gaseous CF3OO (name: trifluoromethylperoxyl radical) was studied in ωB97M-V//ωB97X-D3(BJ) (remark: not checked against measurements), where its vertical ionization energy equals 12.11 eV, its adiabatic IE to a weakly bound cationic complex of fragments equals 10.41 eV, its vertical electron affinity equals 1.58 eV and its vertical detachment energy of the anion equals 3.11 eV.